Simulation summary

r²SCAN gives NaNbO2F2 (space group P21/c) an electron occupation of the 4d subshell per niobium atom of 2.4, a mean energy of the filled niobium 4d states measured from the valence band edge of -3.35 eV, an electron occupation of the 2p subshell per oxygen atom of 4.8, a mean energy of the filled oxygen 2p states measured from the valence band edge of -1.72 eV, an electron occupation of the 2p subshell per fluorine atom of 5.6 and a mean energy of the filled fluorine 2p states measured from the valence band edge of -2.72 eV. r²SCAN predicts that YPd6Cu6 (space group Immm) has an imaginary part of the dielectric constant due to interband transitions at 0.5 eV of 79, an imaginary part of the dielectric constant due to interband transitions at 0.75 eV of 32, an imaginary part of the dielectric constant due to interband transitions at 1 eV of 22, an imaginary part of the dielectric constant due to interband transitions at 1.25 eV of 24, an imaginary part of the dielectric constant due to interband transitions at 1.5 eV of 26 and an imaginary part of the dielectric constant due to interband transitions at 2 eV of 18. r²SCAN gives Bi1 Ga2 La6 (space group Immm) a net magnetization of 0.34 μB/atom. r²SCAN gives Pd2InGa5 (space group Immm) a Re(ε) at 633 nm of -14 and an imaginary dielectric function ε2(633 nm) of 23. r²SCAN gives Ca2 F7 Sc1 (space group P2₁/c) a shortest Sc–F distance of 2.02 Å and a shortest Ca–F distance of 2.33 Å. r²SCAN predicts that Al1 Ba1 Rh1 (space group Pnma) has a Ba-5d N(EF) per eV per Ba atom of 0.64, a Rh-4d N(EF) per eV per Rh atom of 0.37 and an Al-3p N(EF) per eV per Al atom of 0.50. r²SCAN predicts that Si1 Y3 Zn3 (space group Imm2) has a C44 of 52.5 GPa, a C55 of 43.2 GPa and a C66 of 61.4 GPa. r²SCAN predicts that K2MgH4 (space group I4/mmm) has a me* of 0.48 m_0. r²SCAN predicts that Mg4 Rb1 Tl5 (space group P4/mmm) has a density of states at the Fermi level with spin-orbit coupling of 0.34 per eV per atom. r²SCAN predicts that Ba3 Pd3 Sn2 (space group Pnma) has a formation enthalpy of -0.76 eV atom⁻¹. HSE06 gives Hf1 Ho3 Na3 S8 (space group R3̄m) (remark: 4f levels left out) a calculated VBM–CBM gap of 2.86 eV. r²SCAN shifted to the HSE06 gap predicts that C3 Hg1 K1 N3 O3 (space group Pnma) has an index of refraction for a-polarized light (589 nm) of 1.75, a real part of the refractive index for E ∥ b at 589 nm of 1.52 and a refractive index nc at 589 nm of 1.86. r²SCAN+rVV10 predicts that Np2 Rb3 Te6 Y1 (space group C2/m) has a principal EFG component Vzz at the Y site of -0.30 ×10²¹ V/m² and an asymmetry parameter η of the Y EFG tensor of 0.46. r²SCAN gives Am1 H6 N3 Rb1 (space group C2/c) an average QTAIM charge of Rb of 0.81 e, an average QTAIM charge of Am of 1.62 e, an average QTAIM charge of N of -1.38 e and an average QTAIM charge of H of 0.29 e. r²SCAN gives RhUS3 (space group Pnma) a modulus of elasticity in shear of 44.1 GPa, a modulus of elasticity of 116 GPa, a transverse contraction ratio of 0.31, a density of 7.77 g/cc, a modulus of hydrostatic compression of 102 GPa and an A^U of 0.33. r²SCAN+rVV10 predicts that Cs6 F1 H5 (space group C2/m) has an average QTAIM charge of Cs of 0.78 e, an average QTAIM charge of H of -0.76 e and an average QTAIM charge of F of -0.89 e.